1. a 5-layer stack of H-MoTe2 in AbA BcB AbA BcB CaC stacking, sites lettered from the bottom, anions in capitals: LDA (remark: not checked against measurements) mean electrostatic potential at layer 2's atoms minus layer 1's (from the bottom) -48.9 mV, mean electrostatic potential at layer 3's atoms minus layer 2's (from the bottom) 58.6 mV, mean electrostatic potential at layer 4's atoms minus layer 3's (from the bottom) -64.9 mV, mean electrostatic potential at layer 5's atoms minus layer 4's (from the bottom) -79.7 mV
2. 6-layer stack of BN in Ab Bc Ca Bc Ab Bc stacking, anion positions in capital letters, lowest atomic plane first: LDA (remark: not checked against measurements) mean electrostatic potential at layer 2's atoms minus layer 1's (from the bottom) 163.5 mV, mean electrostatic potential at layer 3's atoms minus layer 2's (from the bottom) 141.8 mV, mean electrostatic potential at layer 4's atoms minus layer 3's (from the bottom) -141.8 mV, mean electrostatic potential at layer 5's atoms minus layer 4's (from the bottom) -142.7 mV, mean electrostatic potential at layer 6's atoms minus layer 5's (from the bottom) 126.4 mV